First-principles data

At the r²SCAN level, Co<sub>3</sub>V<sub>2</sub>O<sub>10</sub> [#166] shows a volume of 13 Å³/atom.

At the r²SCAN+U level, Ac<sub>2</sub>NiTcO<sub>6</sub> [#123] shows a net magnetic moment of 0.0 μB/atom.

At the PBE level, Os2B3 [P63/mmc] shows a net magnetic moment of 0.0 μB/atom.

At the r²SCAN level, YPtSb [#216] shows a bulk modulus of 108 GPa.

At the r²SCAN level, MgAlSi [#62] shows a net magnetic moment of 0.0 μB/atom.

According to r²SCAN+rVV10, Mn(OH)<sub>3</sub> [#1] has a largest atomic moment of 3.85 μB and a magnetisation of 0.90 T.

At the r²SCAN level, Rb<sub>2</sub>MgBeF<sub>6</sub> [#225] shows a density of 4.38 g/cm³, an energy above competing phases of 193 meV/atom and a cohesive energy of 4.50 eV/atom.

At the r²SCAN level, NiGa<sub>3</sub> [#164] shows a formation energy of -0.2 eV/atom.

According to r²SCAN+rVV10, Cs<sub>2</sub>HgGeTe<sub>4</sub> [#121] has a density of 5.76 g/cm³, an energy above competing phases of 1 meV/atom and a cohesive energy of 2.71 eV/atom.

At the r²SCAN level, MgNi<sub>2</sub> [#227] (remark: the magnetic order is undecided) shows a net magnetic moment of 0.2 μB/atom.

According to PBE, ScNbCo<sub>2</sub>Sb<sub>2</sub> [#115] has a volume of 18 Å³/atom.

According to r²SCAN, Fe<sub>2</sub>AlSi<sub>2</sub> [#54] has a volume of 12 Å³/atom.

At the r²SCAN level, U<sub>3</sub>Co<sub>9</sub>Ni<sub>2</sub>B<sub>4</sub> [#191] shows a density of 11.27 g/cm³, an energy above competing phases of 5 meV/atom, a cohesive energy of 5.44 eV/atom and a states at Fermi level of 0.78 per eV per atom.

At the r²SCAN level, NaCa3TiO5 [C2/m] shows a volume of 13 Å³/atom.

According to PBE, MnS4 [P1] has a largest atomic moment of 2.57 μB, a magnetisation of 0.00 T and a lead of parallel spins over the best other order of -18 meV per magnetic atom.

According to r²SCAN, GdNpO<sub>4</sub> [#123] has a volume of 13 Å³/atom.